the gas-phase dissociative ionization e⁻ + Mo(iPrCp)H2 → MoH2 + iPrCp⁺ (rearranged) + 2 e⁻ by r2SCAN-D4//ωB97X-D3(BJ) (remark: not checked against measurements) => minimum energy thermochemically required for the reaction at 0 K 10.26 eV
electron-impact ion-pair formation from gas-phase InH3 giving InH2⁺ and H⁻ by PBE0-D3(BJ)//ωB97X-D3(BJ) (remark: not checked against measurements) => minimum energy thermochemically required for the reaction at 0 K 9.04 eV
Rh(OH)2 + O⁻ channel of DEA to gaseous RhO(OH)2 by ωB97M-V//ωB97X-D3(BJ) (remark: not checked against measurements; unsure, as CCSD(T) disagrees) => minimum energy thermochemically required for the reaction at 0 K 2.02 eV
electron-impact ion-pair formation from gas-phase TiF3(NH3) giving TiF2(NH3)⁺ and F⁻ by PBE0-D3(BJ)//ωB97X-D3(BJ) (remark: not checked against measurements) => minimum energy thermochemically required for the reaction at 0 K 9.20 eV
EI fragmentation of gaseous V(NH2) to V⁺ (V(NH2) + e⁻ → V⁺ + NH2 + 2e⁻) by CCSD(T)//ωB97X-D3(BJ) (remark: not checked against measurements) => minimum energy thermochemically required for the reaction at 0 K 10.22 eV
gas-phase dissociative electron attachment e⁻ + GaMe2(OSiMe3) → GaMe(OSiMe3) + CH3⁻ by ωB97M-V//ωB97X-D3(BJ) (remark: not checked against measurements) => minimum energy thermochemically required for the reaction at 0 K 3.14 eV
the gas-phase dissociative electron attachment e⁻ + LaH2(NH2) → LaH(NH2)⁻ + H by CCSD(T)//ωB97X-D3(BJ) (remark: not checked against measurements) => minimum energy thermochemically required for the reaction at 0 K 2.02 eV
the gas-phase dissociative electron attachment e⁻ + NiOI → NiI⁻ + O by B2GP-PLYP-D3(BJ)//ωB97X-D3(BJ) (remark: not checked against measurements; a ground state's spin is unsure; an electronic state is unsure) => minimum energy thermochemically required for the reaction at 0 K 1.84 eV
electron-impact ion-pair formation from gas-phase RuHCl3 giving RuHCl2⁺ and Cl⁻ by r2SCAN-D4//ωB97X-D3(BJ) (remark: not checked against measurements; a ground state's spin is unsure) => minimum energy thermochemically required for the reaction at 0 K 8.53 eV
electron-impact ion-pair formation from gas-phase CH2OH giving HOCH⁺ and H⁻, parent molecule: hydroxymethyl radical by r2SCAN-D4//ωB97X-D3(BJ) (remark: not checked against measurements) => minimum energy thermochemically required for the reaction at 0 K 11.68 eV
the gas-phase dissociative electron attachment e⁻ + NHMe → CH3⁻ + NH, parent molecule: methylaminyl radical by B2GP-PLYP-D3(BJ)//ωB97X-D3(BJ) (remark: not checked against measurements) => minimum energy thermochemically required for the reaction at 0 K 3.28 eV
AsBr2 + O⁻ channel of DEA to gaseous AsOBr2 by CCSD(T)//ωB97X-D3(BJ) (remark: not checked against measurements) => minimum energy thermochemically required for the reaction at 0 K 1.98 eV